formula & case & theory & remark & net electrons gained by the bottom electrode's host atoms from the defect (QTAIM) & defect-induced change in total Bader electron population of the top electrode's host atoms & Bader charge of the displaced O [e] & penetration of the moved O beyond the electrode's first metal layer [Å] \\
\hline
short-circuited RuO$_2$(100)/ZrO$_2$(001)/RuO$_2$(100) capacitor with a polar Pca2_1 film and O-terminated electrodes & 8 cation planes thick, rutile RuO2 strained to fit the film, abrupt single-domain model, polarization counted from cubic fluorite, polarized from bottom to top, with one O moved from the film's outermost layer into the electrode at the top interface, one per 80 Å², neutral cell & r2SCAN+rVV10 & not checked against measurements; an electrode reconstructed; the film's middle turned into the tetragonal phase & 0.07 & 0.03 & -0.65 & 1.93 \\